Calculations on a 2D slab of TaNbSe2S2I4 with LDA+SOC yield an ionization potential (IP) of 5.23 eV.
With PET-OMat-S (machine-learned potential), we obtain for Zr3CN (R-3, #148) a lowest optical-branch frequency at the BZ center (negative for an imaginary mode) of 146.5 cm-1.